{"compound": "a-In-Zn-O (cation ratio In:Zn = 2:1)", "system": "O atom (bonded to 4 Zn; 2.74 Å from the defect) at interstitial H (charge +1; as a hydroxyl; nearest metals In at 2.6 Å, In at 2.6 Å, Zn at 2.7 Å, Zn at 2.8 Å and Zn at 3.0 Å)", "method": "r2SCAN", "remark": "such values missed their lab check; a learned potential made the glass; includes a lasting rearrangement of the glass", "oxygen-17 quadrupolar coupling C_Q [MHz]": -2.73, "asymmetry ηQ of the quadrupole coupling tensor": 0.36}
{"compound": "low-density a-InGaZnO4 model with ρ = 4.75 g·cm⁻³", "system": "O atom (bonded to 1 In, 1 Ga and 1 Zn at 1.83 to 2.06 Å), pristine structure from quench run 1", "method": "LAK on r2SCAN geometries", "remark": "such values missed their lab check; a learned potential made the glass", "oxygen-17 quadrupolar coupling C_Q [MHz]": 4.54}
{"compound": "amorphous mixed oxide of indium, gallium and zinc in the atomic proportions 1:3:6", "system": "O atom (bonded to 1 Ga and 2 Zn; 3.47 Å from the defect) at interstitial H (charge +1; as a hydroxyl; nearest metals Zn at 2.2 Å, Zn at 2.4 Å, Zn at 2.4 Å, Ga at 2.6 Å and Zn at 2.8 Å)", "method": "HSE06 on r2SCAN geometries", "remark": "such values missed their lab check; a learned potential made the glass; includes a lasting rearrangement of the glass", "oxygen-17 quadrupolar coupling C_Q [MHz]": 5.58}
{"compound": "amorphous In-Ga-Zn oxide (In:Ga:Zn = 2:1:2)", "system": "O atom (bonded to 1 In and 3 Zn; 3.74 Å from the defect) at interstitial H (charge -1; as a hydroxyl; nearest metals Zn at 2.4 Å, Zn at 2.4 Å, Zn at 2.6 Å, In at 2.9 Å and In at 3.0 Å)", "method": "r2SCAN", "remark": "such values missed their lab check; a learned potential made the glass; it may ionize in a larger cell; metals trap two of the electrons, and in HSE06 such forms are almost never as stable as charge +1; includes a lasting rearrangement of the glass", "oxygen-17 quadrupolar coupling C_Q [MHz]": -2.34, "asymmetry ηQ of the quadrupole coupling tensor": 0.74}
{"compound": "amorphous mixed oxide of indium, gallium and zinc in the atomic proportions 1:2:1", "system": "O atom (bonded to 1 In and 2 Ga; 3.89 Å from the defect) at interstitial H (charge -1; as H on metal; nearest metals Zn at 1.8 Å, In at 1.9 Å, Zn at 2.8 Å, Ga at 3.0 Å and Zn at 3.2 Å)", "method": "r2SCAN", "remark": "such values missed their lab check; a learned potential made the glass; usually not the lowest form at this charge; includes a lasting rearrangement of the glass", "oxygen-17 quadrupolar coupling C_Q [MHz]": 5.47, "asymmetry ηQ of the quadrupole coupling tensor": 0.75}
{"compound": "a-In-Zn-O (cation ratio In:Zn = 1:3)", "system": "O atom (bonded to 1 In and 3 Zn; 3.42 Å from the defect) at an O vacancy holding one H (charge +1; as H on metal; the missing O was bonded to 1 In and 3 Zn; nearest metals Zn at 2.0 Å, Zn at 2.0 Å, In at 2.4 Å, Zn at 2.4 Å and Zn at 3.2 Å)", "method": "r2SCAN", "remark": "such values missed their lab check; a learned potential made the glass", "oxygen-17 quadrupolar coupling C_Q [MHz]": 2.04, "asymmetry ηQ of the quadrupole coupling tensor": 0.25}
{"compound": "amorphous mixed oxide of indium, gallium and zinc in the atomic proportions 1:3:2", "system": "O atom (bonded to 1 Ga and 3 Zn; 3.54 Å from the defect) at an O vacancy holding one H (charge -1; as H on metal; the missing O was bonded to 1 In and 2 Ga; nearest metals Ga at 1.8 Å, Ga at 2.0 Å, Ga at 2.8 Å, In at 3.0 Å and Zn at 3.3 Å)", "method": "HSE06 on r2SCAN geometries", "remark": "such values missed their lab check; a learned potential made the glass; metals trap two of the electrons, and in HSE06 such forms are almost never as stable as charge +1; includes a lasting rearrangement of the glass", "oxygen-17 quadrupolar coupling C_Q [MHz]": 3.02}
{"compound": "a-In-Ga-O (cation ratio In:Ga = 1:1)", "system": "O atom (bonded to 2 In and 1 Ga; 3.95 Å from the defect) at an O vacancy holding one H (charge -1; as H on metal; the missing O was bonded to 1 In and 2 Ga; nearest metals Ga at 1.9 Å, Ga at 2.0 Å, In at 2.2 Å, In at 3.1 Å and Ga at 3.2 Å)", "method": "r2SCAN", "remark": "such values missed their lab check; a learned potential made the glass; it may ionize in a larger cell; metals trap two of the electrons, and in HSE06 such forms are almost never as stable as charge +1", "oxygen-17 quadrupolar coupling C_Q [MHz]": 5.04, "asymmetry ηQ of the quadrupole coupling tensor": 0.51}
{"compound": "amorphous mixed oxide of indium, gallium and zinc in the atomic proportions 4:1:1", "system": "O atom (bonded to 3 In and 1 Ga; 3.09 Å from the defect) at an O vacancy holding one H (charge +1; as H on metal; the missing O was bonded to 2 In, 1 Ga and 1 Zn; nearest metals Ga at 2.0 Å, Zn at 2.2 Å, In at 2.4 Å, In at 2.6 Å and In at 2.8 Å)", "method": "r2SCAN", "remark": "such values missed their lab check; a learned potential made the glass", "oxygen-17 quadrupolar coupling C_Q [MHz]": 3.19, "asymmetry ηQ of the quadrupole coupling tensor": 0.75}
{"compound": "amorphous mixed oxide of indium, gallium and zinc in the atomic proportions 1:1:2", "system": "O atom (bonded to 2 In and 2 Zn at 1.97 to 2.18 Å), pristine structure from quench run 1", "method": "LAK on r2SCAN geometries", "remark": "such values missed their lab check; a learned potential made the glass", "oxygen-17 quadrupolar coupling C_Q [MHz]": -1.13}
{"compound": "amorphous mixed oxide of indium, gallium and zinc in the atomic proportions 3:1:2", "system": "O atom (bonded to 1 In, 1 Ga and 1 Zn at 1.83 to 2.13 Å), pristine structure from quench run 3", "method": "HSE06 on r2SCAN geometries", "remark": "such values missed their lab check; a learned potential made the glass", "oxygen-17 quadrupolar coupling C_Q [MHz]": -5.46}
{"compound": "a-In-Ga-O (cation ratio In:Ga = 2:1)", "system": "O atom (bonded to 2 In and 1 Ga; 2.64 Å from the defect) at interstitial H (charge -1; as H on metal; nearest metals In at 1.9 Å, In at 1.9 Å, Ga at 2.5 Å, Ga at 2.6 Å and In at 3.2 Å)", "method": "HSE06 on r2SCAN geometries", "remark": "such values missed their lab check; a learned potential made the glass; usually not the lowest form at this charge; includes a lasting rearrangement of the glass", "oxygen-17 quadrupolar coupling C_Q [MHz]": 5.42}
{"compound": "amorphous mixed oxide of indium, gallium and zinc in the atomic proportions 4:2:3", "system": "O atom (bonded to 3 In at 2.03 to 2.08 Å), pristine structure from quench run 1", "method": "LAK on r2SCAN geometries", "remark": "such values missed their lab check; a learned potential made the glass", "oxygen-17 quadrupolar coupling C_Q [MHz]": 3.87}
{"compound": "amorphous mixed oxide of indium, gallium and zinc in the atomic proportions 2:1:1", "system": "O atom (bonded to 2 In, 1 Ga and 1 Zn; 3.82 Å from the defect) at an O vacancy holding two H (charge 0; as two H on metals; the missing O was bonded to 4 In; nearest metals In at 1.9 Å, In at 2.4 Å, In at 2.6 Å, In at 3.5 Å and In at 3.6 Å)", "method": "r2SCAN", "remark": "such values missed their lab check; a learned potential made the glass; includes a lasting rearrangement of the glass", "oxygen-17 quadrupolar coupling C_Q [MHz]": 2.86, "asymmetry ηQ of the quadrupole coupling tensor": 0.50}
{"compound": "amorphous In-Ga oxide (In:Ga = 1:5)", "system": "O atom (bonded to 3 Ga; 3.54 Å from the defect) at an O vacancy (charge 0; the missing O was bonded to 3 Ga; nearest metals Ga at 1.4 Å, Ga at 1.5 Å, Ga at 2.3 Å, Ga at 2.7 Å and Ga at 3.4 Å)", "method": "LAK on r2SCAN geometries", "remark": "such values missed their lab check; a learned potential made the glass; includes a lasting rearrangement of the glass", "oxygen-17 quadrupolar coupling C_Q [MHz]": 5.82}